According to r²SCAN with semicore states, a Zn atom (bonded to 4 O at 1.96 to 2.10 Å) in amorphous Ga-Zn-O with Ga:Zn = 1:5 (defect-free, melt-quenched sample 1) (remark: such values missed their lab check; a learned potential made the glass) has a C_Q(⁶⁷Zn) of 27.9 MHz.
According to r²SCAN+rVV10//rev-vdW-DF2, adsorbed layer of O atoms on Al-terminated Al₃Ti(110) (slab area 1.4 × 10⁻¹⁴ cm² per cell) (remark: not checked against measurements; the surface itself rearranges; may include the slab's own magnetism) has an E_form per adsorbate (mean, 19.3 nm⁻², O₂(g) reference) of -4.62 eV.
At the RPBE//r²SCAN+rVV10 level, the etch step (*O)(*Si)(*SiCl)SiCl + Cl2(g) → (*O)(*Si)SiCl2 + *SiCl2 (Cl2 breaking the Si-Si dimer bond; O inserted in one of its back bonds) on Cl-terminated Si(100)-(2×1) (one Cl per dimer atom) (simulation box with 1.18 nm² in-plane area) (remark: not checked against measurements) shows a reactant adsorption energy (negative if bound) of 0.11 eV.
According to optB88-vdW//rev-vdW-DF2, SiF* + H* → HF* + Si* on the Si-terminated PtSi(011) surface (b < a < c) (remark: the same calculation in rev-vdW-DF2 missed its lab check) has an activation energy Ea (reference: reactants adsorbed separately) of 2.08 eV.
According to harmonic transition-state theory on optB88-vdW//rev-vdW-DF2, splitting of Al(CH₃)F₂* into AlF₂* + CH₃* on the mixed aluminum/iridium-terminated IrAl(110) surface (remark: the same calculation in rev-vdW-DF2 missed its lab check on barriers; an earlier saddle may be higher; only an estimate, as no saddle converged) has a lg(k_fwd/s⁻¹) at 200 °C of 9.0, a lg(k_fwd/s⁻¹) at 300 °C of 9.6, a lg(k_fwd/s⁻¹) at 400 °C of 10.0, a log10 kb (s⁻¹ per site, unit coverages) at 300 °C of 9.1 and a log10 of the probability of reaction per surface impingement from the gas at 300 °C of 0.0.
According to ωB97M-V/SMD//B3LYP-D4 with 12 explicit outer waters plus a DLPNO-CCSD(T) correction found without them, [HfF(OH)₅]2- + HF = [HfF₂(OH)₄]2- + H₂O (aqueous) (remark: not checked against measurements, and ωB97M-V/SMD's mean absolute error on binding constants is 1.8 log units) has a log K value for the reaction at 25 °C of 7.6.
At the PBE0-D3(BJ)//ωB97X-D3(BJ) level, Sn(GeH₃)Cl₃ → Sn(GeH₃)Cl₂ + Cl (gas phase) (remark: not checked against measurements) shows a bond dissociation energy at 0 K of 3.62 eV.
According to CCSD(T)//ωB97X-D3(BJ), CuHF → CuF + H (gas phase) (remark: not checked against measurements) has a bond dissociation energy at 0 K of 1.81 eV.